Simulation summary

hydroxylated α-cristobalite SiO₂(101) (single silanols, 4.9 OH/nm²), C atom (in a molecule with no bond to the surface; bonded to 2 H, O and C) of intact adsorbed EtOH, coverage 0.61 × 10¹⁴ cm⁻²; r2SCAN ΔSCF on r2SCAN+rVV10 geometries (remark: its lab check passed, but had no case like this); EB(C 1s) (adsorbate-free surface E_vac = 0, calibrated to one experimental line) 292.60 eV
hydroxylated (1̄11) surface of monoclinic HfO₂ with 2.3 terminal and 2.3 bridging OH groups per nm², C atom (bonded to H and 2 N; C-N 1.33 to 1.34 Å) of intact adsorbed 1,2,4-triazole, coverage 0.76 × 10¹⁴ cm⁻²; PBEsol ΔSCF on r2SCAN+rVV10 geometries (remark: its lab check passed, but had no case like this); EB(C 1s) (adsorbate-free surface E_vac = 0, calibrated to one experimental line) 291.58 eV